Calculated properties

At the DFT (r2SCAN) level, the trigonal CaAl2Si2(0001) surface in P-3m1 shows a surface energy of 0.9 J/m².